Sr2BiAs2 (space group P4/mbm) was studied in r²SCAN+rVV10, where its Re(ε) at 633 nm equals -6.2 and its imaginary part of the dielectric function at 633 nm equals 14. Hf3Co8Au (space group P3m1) was studied in r2SCAN, where its cell volume per atom equals 13 Å3/atom. DyCu3Ga2 (space group P6/mmm) was studied in r2SCAN, where its electric field gradient V_zz at Cu equals 1.40 ×10²¹ V/m², its asymmetry parameter of the electric field gradient at Cu equals 0.70, its Cu NQCC (absolute value) equals 7.44 MHz, its highest ν_NQR(Cu) equals 4.01 MHz, its electric field gradient V_zz at Ga equals -6.92 ×10²¹ V/m² and its asymmetry parameter of the electric field gradient at Ga equals 0.00. Within r²SCAN+rVV10, C2H8CdCl2N4S2 (space group Pmn21) is found to have an electron effective mass m* of 1.10 m₀. Within r2SCAN, RbTaV2O8 (space group Pnma) is found to have a formation energy from the elements of -2.7 eV per atom. CuNiGe2O6 (space group C2/c) was studied in HSE06, where its calculated band-gap energy equals 3.5 eV. NbVCo2Ge2 (space group Pm) was studied in r2SCAN, where its 4s orbital population per Ge atom (occupied states) equals 1.4, its occupied Ge 4s band center relative to the valence band maximum equals -8.92 eV, its 4p orbital population per Ge atom (occupied states) equals 3.1 and its occupied Ge 4p band center relative to the valence band maximum equals -2.95 eV. SrPd3Al2 (space group P6/mmm) was studied in r2SCAN, where its Pd NQCC (absolute value) equals 103 MHz, its highest ν_NQR(Pd) equals 30.5 MHz, its electric field gradient V_zz at Al equals -2.40 ×10²¹ V/m², its asymmetry parameter of the electric field gradient at Al equals 0.00, its Al NQCC (absolute value) equals 8.50 MHz and its highest ν_NQR(Al) equals 2.55 MHz. Within r²SCAN+rVV10, HgGeBr2 (space group R3m) is found to have an electron effective mass m* of 0.35 m₀. SrTi(AsO4)2 (space group P-3) was studied in r2SCAN, where its cell volume per atom equals 14 Å3/atom. Y2MgRh5Si2 (space group P4/mbm) was studied in r2SCAN, where its Re(ε) at 633 nm equals -3.9 and its imaginary part of the dielectric function at 633 nm equals 17. MgPt2In4 (space group R-3m) was studied in r2SCAN, where its closest Mg–Pt contact distance equals 2.67 Å and its closest Pt–In contact distance equals 2.74 Å. RbScCr2O8 (space group C2/m) was studied in r2SCAN, where its elastic modulus c44 equals 15.4 GPa, its elastic modulus c55 equals 8.9 GPa, its elastic modulus c66 equals 19.0 GPa, its elastic modulus c15 equals -7.0 GPa, its elastic modulus c25 equals -3.5 GPa and its elastic modulus c35 equals -1.0 GPa. Within r2SCAN, Sc5AgIn4 (space group P4/mmm) is found to have a formation energy from the elements of -0.5 eV per atom. Within r2SCAN, Hf6Ru5Rh (space group Immm) is found to have a Re(ε) at 633 nm of 3.2 and an imaginary part of the dielectric function at 633 nm of 19. FeIr3 (space group Pmmm) was studied in r2SCAN, where its avg. Bader charge (Fe) equals 0.77 e and its avg. Bader charge (Ir) equals -0.26 e. Ta6Ru5Rh (space group C2/m) was studied in r2SCAN, where its resistivity–mean free path product along the worst axis equals 26.0 ×10⁻¹⁶ Ω m². Within r2SCAN, LaCo2Cu (space group Pmmn) is found to have a La 5d projected DOS at the Fermi level (states/eV per La atom) of 0.50, a La 4f projected DOS at the Fermi level (states/eV per La atom) of 0.054, a Co 3d projected DOS at the Fermi level (states/eV per Co atom) of 0.42 and a Cu 3d projected DOS at the Fermi level (states/eV per Cu atom) of 0.11. Within r²SCAN+rVV10, KPdInCl6 (space group P312) is found to have an electron effective mass for density of states calculations of 11 m₀, a conduction band effective density of states N_c at 300 K of 9.7e+20 cm⁻³, an energy offset of the next same-spin conduction band of 0.00 eV, a m_h* of 27 m₀, a valence-band density-of-states effective mass of 17 m₀ and an effective density of states in the valence band at 300 K of 1.7e+21 cm⁻³. Within HSE06, K3Eu(PO4)2 (space group P21/m) is found to have a calculated band-gap energy of 2.8 eV. Within r²SCAN+rVV10, Nb2VSe6 (space group P-1) is found to have an electric field gradient V_zz at Nb of -6.16 ×10²¹ V/m², an asymmetry parameter of the electric field gradient at Nb of 0.26, a Nb NQCC (absolute value) of 47.7 MHz, a highest ν_NQR(Nb) of 7.90 MHz, an electric field gradient V_zz at V of -2.51 ×10²¹ V/m² and an asymmetry parameter of the electric field gradient at V of 0.76. Within r2SCAN, BaFe8As4 (space group I4/m) is found to have a density of states at the Fermi energy of 0.44 per eV per atom. Y4Ir3Ag (space group P4/mmm) was studied in r2SCAN, where its avg. Bader charge (Y) equals 1.68 e, its avg. Bader charge (Ir) equals -1.90 e and its avg. Bader charge (Ag) equals -1.01 e. Sc6O (space group P-31m) was studied in r2SCAN, where its calculated band-gap energy equals 0.0 eV. Li2Ca2US6 (space group C2/m) was studied in r²SCAN + spin-orbit coupling, where its spin-orbit-induced spin splitting in the valence band equals 0.00 meV, its valence-band spin-splitting constant equals 0.00 eV Å, its spin splitting Δ_CB equals 0.00 meV and its CB spin-splitting coefficient α equals 0.00 eV Å. Within r2SCAN, YRhSi3 (space group I4mm) is found to have a L* (CIELAB colour) of 79, a CIE a* of 2, a colour coordinate b* of 0.00 and a C*_ab of 2. Within r2SCAN, TaAsO4 (space group Pnna) is found to have an electron effective mass for density of states calculations of 2.0 m₀, a conduction band effective density of states N_c at 300 K of 7e+19 cm⁻³, an E_CB2 − E_CB1 of 0.00 eV, a m_h* of 3.8 m₀, a valence-band density-of-states effective mass of 7.9 m₀ and an effective density of states in the valence band at 300 K of 5.5e+20 cm⁻³. Within r2SCAN, Mg3Rh2PdIn3 (space group P-62m) is found to have a 5p orbital population per In atom (occupied states) of 2.5 and an occupied In 5p band center relative to the Fermi level of -3.20 eV. Within r²SCAN+U, Ra2FeWO6 (space group I4/mmm) is found to have an effective mass of conduction electrons within the a–b plane of 1.6 m₀ and a c-axis electron effective mass of 1.0 m₀. Within r2SCAN, BaMg3 (space group Cmcm) is found to have a small-sphere absorption in water over the 400–700 nm range of 20 μm²/μm³ and a small-sphere absorption in water over the 700–1350 nm range of 4.8 μm²/μm³. Sm4Pd10In21 (space group C2/m) was studied in r2SCAN (remark: 4f levels left out), where its calculated band-gap energy equals 0.0 eV. Na3La3PaS8 (space group R-3m) was studied in r²SCAN+rVV10, where its Pa magnetic moment equals 0.89 Bohr magnetons.